DFT results

MgSrP₃O₂N₅ (P2₁/c), C_N center, crystallographic site 4e, x/a = 0.32, y/b = 0.02, z/c = 0.7 by DD-RSH-CAM -> (+1/0) thermodynamic transition level above the valence band edge 1.20 eV, (+1/0) thermodynamic transition level below the conduction band edge 5.74 eV, (0/-1) thermodynamic transition level above the valence band edge 3.04 eV, (0/-1) thermodynamic transition level below the conduction band edge 3.90 eV
BiIn3S4 (Cc), S vacancy, site 4a at 0.37 0.22 0.07 by r²SCAN+rVV10 with HSE06 band edges (remark: further charges may be stable) -> (+2/0) thermodynamic transition level above the valence band edge 0.89 eV, (+2/0) thermodynamic transition level below the conduction band edge 0.31 eV
CdCuAgSiTe₄ (I4̄), P_Si center by HSE06 hybrid DFT -> (+1/0) thermodynamic transition level above the valence band edge 0.63 eV, (+1/0) thermodynamic transition level below the conduction band edge 0.53 eV, (0/-1) thermodynamic transition level above the valence band edge 1.01 eV, (0/-1) thermodynamic transition level below the conduction band edge 0.15 eV
(112)-oriented Al₇CuLaCa surface (P4mm), terminated by Al over Al and CaLaAl₄ by r2SCAN meta-GGA -> vacuum work function 4.10 eV
(001)-oriented K₃Os(SO₂)(CN)₄·H₂O surface (P1̄), terminated by 2 K over 2 N by r²SCAN+rVV10 -> mean in-plane tensile surface stress -0.4 N/m
antifluorite K2PtCl6 (Fm-3m), (110) surface, ending in 2 Cl over K2PtCl2, from the bulk band edges by HSE06 hybrid DFT -> electron affinity (EA) 5.15 eV
chalcopyrite copper gallium disulfide (I4̄2d), Cu_Ga center by DD-RSH-CAM -> (0/-1) thermodynamic transition level above the valence band edge 0.78 eV, (0/-1) thermodynamic transition level below the conduction band edge 1.98 eV, (-1/-2) thermodynamic transition level above the valence band edge 2.06 eV, (-1/-2) thermodynamic transition level below the conduction band edge 0.71 eV
(101)-oriented ordered Hf₀.₈₇₅Zr₀.₁₂₅O₂ surface (I4̄m2), terminated by 2 O over 2 O and 4 Hf, from the bulk band edges by r2SCAN meta-GGA -> ionisation energy 7.59 eV
(100)-oriented NaZnSO₄F surface (C2/c), terminated by O over O and NaZnSF, from the bulk band edges by r2SCAN meta-GGA -> ionisation energy 7.74 eV
ordered CaZr₀.₅Ti₀.₅SiO₅ (P1̄), Nb_Zr center by r²SCAN with HSE06 band edges (remark: further charges may be stable) -> free-to-bound emission linewidth at 300 K (hole capture in charge state 0) 0.65 eV
tetragonal STO, migration of the C interstitial, q=+4 by RPA+ on HSE06's orbitals (remark: r2SCAN's value in the smaller cell, where this and the later corrections are taken, differs from the larger cell's by 0.23 eV; this method missed its lab check) -> ΔEm for three-dimensional migration 2.20 eV
(100)-oriented CuLa₃N₃ surface (P4/mmm), terminated by half a plane of La₂N over LaCuN₂ by r2SCAN meta-GGA -> vacuum work function 1.95 eV
tetragonal yttrium orthophosphate, Vac_O center by r²SCAN with HSE06 band edges (remark: further charges may be stable) -> unpaired electron number in the q = +2 state 0.00, unpaired electron number in the q = 0 state 0.00, unpaired electron number in the q = -1 state 1
Lu4Hf3O12 (P-1), interstitial Hf by r²SCAN with HSE06 band edges -> free-to-bound emission linewidth at 300 K (hole capture in charge state +3) 0.62 eV
rock-salt zirconium mononitride (Fm3̄m), migration of the He interstitial by r2SCAN meta-GGA -> ΔEm for 3D migration 1.05 eV
ZrBaN₂ (P4/nmm), Vac_N center, Wyckoff position 2c at (0.25, 0.25, 0.68), growth conditions giving the defect its lowest formation energy by r²SCAN with HSE06 band edges (remark: further charges may be stable) -> formation energy for EF in the middle of the band gap 0.06 eV
zinc phosphorus triselenide (Zn₂P₂Se₆) (R3̄), (0001) surface plane, terminated by 3 Se over P, from the bulk band edges by HSE06 hybrid DFT -> ionisation energy 6.13 eV
(101̄1)-oriented NiAs-type BiRh surface, terminated by half a plane of Rh over Bi by r2SCAN meta-GGA -> vacuum work function 4.18 eV
ScAlO3 perovskite (Pnma), interstitial O, in the growth that favours it most by r²SCAN with HSE06 band edges (remark: further charges may be stable) -> E_form at the VBM (q = +1) 3.25 eV, E_form at the VBM (q = 0) 4.34 eV, E_form at the VBM (q = -1) 8.30 eV, E_form at the VBM (q = -2) 11.41 eV
CeRu2Si2 (I4/mmm), (101) surface, ending in half a plane of Ce over Ru by r2SCAN meta-GGA -> mean in-plane tensile surface stress 1.2 N/m
(101)-oriented Ba₂Sb surface (I4/mmm), terminated by half a plane of Ba over Ba and Sb by r²SCAN+rVV10 -> surface energy 0.52 J m⁻²
CuBaSeF (P4/nmm) by r2SCAN meta-GGA -> closest Cu–Se contact distance 2.53 Å, closest Ba–F contact distance 2.63 Å
Sr2CoTaO6 (Fm-3m), Ni on Ta's site by HSE06 hybrid DFT -> (-1/-2) thermodynamic transition level above the valence band edge 0.92 eV, (-1/-2) thermodynamic transition level below the conduction band edge 3.06 eV, (-2/-3) thermodynamic transition level above the valence band edge 1.66 eV, (-2/-3) thermodynamic transition level below the conduction band edge 2.32 eV
BiYSe₃ (P2₁/m), Vac_Se center, crystallographic site 2e, x/a = 0.75, y/b = 0.25, z/c = -0.02 by r²SCAN+rVV10 with HSE06 band edges (remark: further charges may be stable) -> (+2/0) thermodynamic transition level above the valence band edge 0.68 eV, (+2/0) thermodynamic transition level below the conduction band edge 1.24 eV, (0/-2) thermodynamic transition level above the valence band edge 1.32 eV, (0/-2) thermodynamic transition level below the conduction band edge 0.60 eV
pre-perovskite PTO, Nb_Ti center by r²SCAN with HSE06 band edges -> free-to-bound emission linewidth at 300 K (hole capture in charge state 0) 0.49 eV
(001)-oriented WMg₂O₅ surface (Cmcm), terminated by Mg over O, from the bulk band edges by r2SCAN meta-GGA -> electron affinity (EA) 4.44 eV
InAuYb (P6̄2m), dilute solid solution of bismuth by r2SCAN meta-GGA (remark: it replaces Au) -> solution energy at the solubility limit 0.19 eV, change in volume on solute incorporation 14.4 Å³ per solute atom
rutile ZnF2 (P42/mnm), neutral F vacancy, F-rich by r2SCAN meta-GGA -> formation enthalpy 5.78 eV
Ir₀.₇₅Pb₀.₂₅O₂ (P4₂/mnm), chemically disordered alloy by r2SCAN meta-GGA -> average Pb–O bond length 2.16 Å, average Ir–O bond length 1.99 Å
CaAgSb (Pnma), O on Sb's site, in the growth that favours it most by r²SCAN with HSE06 band edges -> formation energy for EF in the middle of the band gap 2.74 eV
CuGa0.233Rh0.767O2 (R-3m), random alloy by HSE06 hybrid DFT -> calculated band gap 2.56 eV
Sr2CaWO6 (P21/c), Sr on Ca's site by HSE06 hybrid DFT (remark: further charges may be stable) -> (+2/0) thermodynamic transition level above the valence band edge 0.87 eV, (+2/0) thermodynamic transition level below the conduction band edge 3.76 eV